First-principles data

AlPSe4 (P-42c, #112), absolute temperature 300 K by r2SCAN+rVV10 → lattice heat conductivity 1.9 W/mK, phonon thermal conductivity of the isotopically pure crystal 1.9 W/mK, lattice thermal conductivity κL for 100 nm grains 1.6 W/mK, thermal diffusivity of the lattice 1.4 mm²/s, heat capacity at constant volume (Cv) 1.35 MJ/(m³ K), heat-capacity-weighted phonon–phonon linewidth in per cent of frequency 2.2
GaBiTe (Pm, #6), absolute temperature 300 K by r2SCAN+rVV10 → lattice heat conductivity 2.7 W/mK, phonon thermal conductivity of the isotopically pure crystal 2.7 W/mK, lattice thermal conductivity κL for 100 nm grains 1.7 W/mK, thermal diffusivity of the lattice 2.3 mm²/s, heat capacity at constant volume (Cv) 1.15 MJ/(m³ K), heat-capacity-weighted phonon–phonon linewidth in per cent of frequency 0.96
Bi2EuO4Br (P4/mmm, #123), absolute temperature 600 K by r2SCAN → lattice heat conductivity 3.5 W/mK, phonon thermal conductivity of the isotopically pure crystal 3.5 W/mK, lattice thermal conductivity κL for 100 nm grains 2.9 W/mK, thermal diffusivity of the lattice 1.5 mm²/s, heat capacity at constant volume (Cv) 2.24 MJ/(m³ K), heat-capacity-weighted phonon–phonon linewidth in per cent of frequency 5.9
WY2O6 (P42/mnm, #136), absolute temperature 600 K by r2SCAN → lattice heat conductivity 3.7 W/mK, phonon thermal conductivity of the isotopically pure crystal 3.7 W/mK, lattice thermal conductivity κL for 100 nm grains 3.1 W/mK, thermal diffusivity of the lattice 1.3 mm²/s, heat capacity at constant volume (Cv) 2.85 MJ/(m³ K), heat-capacity-weighted phonon–phonon linewidth in per cent of frequency 6.1
VBaO3Cl (Pnma, #62), absolute temperature 300 K by r2SCAN → lattice thermal conductivity along the a axis 1.6 W/mK, lattice thermal conductivity along [010] 4.5 W/mK, lattice part of the thermal conductivity along c 1.1 W/mK
VNaF4 (P21/c, #14), absolute temperature 300 K by r2SCAN+U → lattice thermal conductivity along the a axis 1.5 W/mK, lattice thermal conductivity along [010] 2.0 W/mK, lattice part of the thermal conductivity along c 2.3 W/mK
Mn2ZnO4 (I41/amd, #141), absolute temperature 300 K by r2SCAN+U → lattice thermal conductivity along the a axis 22 W/mK, lattice thermal conductivity along [010] 22 W/mK, lattice part of the thermal conductivity along c 14 W/mK
ordered In0.125Al0.875N (Cm, #8), absolute temperature 300 K by r2SCAN → lattice heat conductivity 89 W/mK, phonon thermal conductivity of the isotopically pure crystal 90 W/mK, lattice thermal conductivity κL for 100 nm grains 30 W/mK, thermal diffusivity of the lattice 38 mm²/s, heat capacity at constant volume (Cv) 2.36 MJ/(m³ K), heat-capacity-weighted phonon–phonon linewidth in per cent of frequency 0.25